First-principles data

Compound; System; Theory; Remark; Shortest bond length N-Si [Å]; Longest bond length N-Si [Å]; Bond length N-Zr (to the adsorbate) [Å]
pristine β-Si3N4(0001); "surface N atom (bonded to 2 Si, and to Zr of the adsorbate; 0.2 Å below the adsorbate-free surface's top heavy atom; one of 3 alike) beside intact adsorbed Zr(NEtMe)4, coverage 0.67 per nm²"; r2SCAN+rVV10; "the surface is metastable, as it has a lower form; partly dissociated, with a bond stretched by over 18%"; 1.68; 1.74; 2.39